Calculated properties

formula & case & method & remark & result \\
\hline
O0.5714In0.1429Ga0.1429Zn0.1429 glass & substitutional platinum on the indium site & HSE06 & this method missed its lab check; a learned potential made the glass; only 3 of 6 sites gave a value & standard deviation over sites of the vertical charge transition level above the VBM, charge +1 to 0 0.26 eV \\
a-Al$_{50}$N$_{50}$ & $\mathrm{Co_{Al}}$ center & HSE06 & this method missed its lab check in oxides; a learned potential made the glass; only 3 of 6 sites gave a value; often inside a band & standard deviation over sites of the vertical charge transition level above the VBM, charge -1 to -2 0.46 eV \\